Task: estimate the RPBE result for titanium-on-aluminum-site plus aluminum monovacancy pair in orthorhombic Al2Ti (space group Cmmm, No. 65) (in the setting with a < b) (remark: the same calculation in r2SCAN missed its lab check on diffusion in compounds; uses lower magnetic states in which it wasn't relaxed).
Answer: a-axis diffusion barrier 1.20 eV, total activation enthalpy of diffusion along [100], ΔHf + ΔHm, at stoichiometry and 300 °C 3.70 eV, a-direction migration barrier Em (reference: lowest metastable intermediate on the path) 1.07 eV, b-axis migration barrier 1.71 eV, activation energy for diffusion along b (formation + migration), stoichiometric crystal at 300 °C 4.21 eV and diffusion barrier along [010] with the lowest metastable state along the pathway as the energy zero 1.36 eV

Task: estimate the LAK on r²SCAN geometries result for an O atom (bonded to 1 In and 3 Zn; 3.28 Å from the defect) at an O vacancy holding one H (charge +1; as H on metal; the missing O was bonded to 2 Ga and 1 Zn; nearest metals Ga at 1.8 Å, Zn at 2.3 Å, Ga at 2.3 Å, Zn at 3.1 Å and Ga at 3.1 Å) in amorphous In-Ga-Zn-O (In:Ga:Zn = 1:3:6) (remark: such values missed their lab check; a learned potential made the glass).
Answer: ¹⁷O C_Q 1.89 MHz

Q: What does DFT (r2SCAN) give for a Zn atom (bonded to 3 O; to 4 O without the defect; 2.67 Å from the defect) at an O vacancy holding two H (charge +2; as one H on metal and a hydroxyl; the missing O was bonded to 2 In and 1 Zn; nearest metals In at 2.0 Å, In at 2.3 Å, Zn at 2.7 Å, Ga at 3.4 Å and Ga at 3.6 Å) in amorphous InGaZnO4 (a-InGaZnO4) (remark: such values missed their lab check; a learned potential made the glass; the structure isn't a minimum in HSE06)?
A: The C_Q (e²qQ/h) of ⁶⁷Zn is 50.9 MHz and the asymmetry ηQ of the quadrupole coupling tensor is 0.34.

Q: What does r²SCAN molecular dynamics give for one impact of a neutral 14.3 eV Xe atom on clean (111) surface of platinum (θi = 45° from the normal, impact parameters b1 = 1.17 Å and b2 = 1.94 Å (both top-layer Pt), Ts = 0 K) (remark: one trajectory, not a mean)?
A: The maximum depth d_max of Xe below the topmost host atom (negative above it) is -1.67 angstrom, the distance of closest approach between the projectile and any Pt atom is 2.00 angstrom and the maximum recoil energy of any Pt target atom is 4.44 eV.

Q: What does LDA on r²SCAN+rVV10 geometries give for a free-standing (111) film of 5 cation layers cut from monoclinic (P21/c) HfO2 (with 4 HF taken up on each face per 49 Å² cell) (remark: not checked against measurements)?
A: The surface energy (mean of both faces, relative to the crystal and free HF at 0 K) is -1.09 J m⁻², the ΔE vs. bulk m-phase (P21/c) and free HF at 0 K is -331.9 meV per cation and the adsorption energy per HF relative to the bare film (negative if favorable) is -2.076 eV.

Task: estimate the PBEsol + non-self-consistent spin-orbit coupling on rescaled r²SCAN geometries result for a freestanding (110) thin film (t = 0.64 nm) of cubic IrAl (space group Pm-3m, No. 221) (3 atomic planes, ordered array of 7.9 N adatoms per nm² on the upper surface, at 300 K, current flow in the [001] direction) (remark: not checked against measurements).
Answer: Sharvin conductance per unit width with EF shifted by -0.2 eV 7.67 G₀/nm, Sharvin conductance per unit width with EF shifted by -0.1 eV 6.95 G₀/nm, Sharvin conductance per unit width with EF shifted by +0.1 eV 6.85 G₀/nm and Sharvin conductance per unit width with EF shifted by +0.2 eV 6.24 G₀/nm

Q: What does rev-vdW-DF2 give for subsurface interstitial O under the Al-terminated γ-TiAl(110) surface (indices of the four-atom cell, 1.5 O atoms/nm², most stable site up to 2.15 Å deep)?
A: The vibrational wavenumber of O in the frozen host (lowest of its three modes) is 352 cm-1, the second lowest of the three O normal-mode frequencies in a rigid host is 450 cm-1 and the highest of the three vibrational frequencies of O (host atoms fixed) is 486 cm-1.

Q: What does DFT (PBEsol) give for polar orthorhombic (Pca21) Hf0.5Zr0.5O2 with Mg on 3.12% of the cation sites and compensating vacancies on 1.56% of the O sites ((111) film at -3% biaxial strain, one quasi-random Zr16Hf15MgO63 cell, single domain, axis 1 the long one and 3 along the polarization as counted from fluorite) (remark: not checked against measurements)?
A: The out-of-plane d33,f of a substrate-clamped film is -4.40 pm/V.